First-principles data

hybrid DFT (HSE06) predicts that a C atom (bonded to 1 F at 1.43 Å and 3 Si at 1.90 to 1.96 Å; bonded to the added F; 0.9 Å into the 4H-SiC from the interface at the C face (000-1) of 4H-SiC) at a C dangling bond (backed by three Si) with added F (charge 0; 0.2 Å into the 4H-SiC from the interface at the C face (000-1) of 4H-SiC) in a stack of nitrided SiO2 on the polar faces of 4H-SiC (remark: one small model of the interface) has an intrinsic-atomic-orbital (IAO) charge of C (ground state) of -0.49 e.